First-principles data

At the HSE06 level, the Hᵢ–Fᵢ pair in bixbyite indium(III) oxide in Ia3̄, No. 206 (remark: F_i can rearrange into a lower defect) shows a pair binding energy (Fᵢ× + Hᵢ• -> (Fᵢ-Hᵢ)•, positive if bound) of 0.18 eV and a pair binding energy (Fᵢ′ + Hᵢ• -> (Fᵢ-Hᵢ)×, positive if bound) of 0.88 eV. According to HSE06, As on Ga's site next to Sn on Ga's site in zinc-blende GaAs in F-43m has a pair binding energy (As_Ga•• + Sn_Ga• -> (As_Ga-Sn_Ga)•••, positive if bound) of -0.53 eV, a pair binding energy (As_Ga• + Sn_Ga• -> (As_Ga-Sn_Ga)••, positive if bound) of -0.28 eV, a pair binding energy (As_Ga× + Sn_Ga• -> (As_Ga-Sn_Ga)•, positive if bound) of -0.01 eV and a pair binding energy (As_Ga× + Sn_Ga• + e⁻ -> (As_Ga-Sn_Ga)×, positive if bound) of 0.01 eV.